First-principles data

H interstitial near the o-HfO$_{2}$(100)/a-Al$_{2}$O$_{3}$ interface (3.5 Å into the amorphous Al2O3 from interface 1, bonded to 1 O at charge +1, bonded to 2 Al at charge -1) was studied in hybrid DFT (HSE06) (remark: one site in one model; its depth differs with its charge; this method missed its lab check), where its effective correlation energy U_eff at charge state 0 equals -3.29 eV.

cubic BeSe (F$\bar{4}$3m) (in tension along [100], other stresses relaxed) was studied in RPBE, where its true stress at 15% elongation equals 15.1 GPa, its true stress at 17.5% elongation equals 17.4 GPa, its true stress at 20% elongation equals 19.6 GPa, its true stress at 22.5% elongation equals 21.6 GPa, its true stress at 25% elongation equals 23.5 GPa and its true stress at 27.5% elongation equals 25.2 GPa.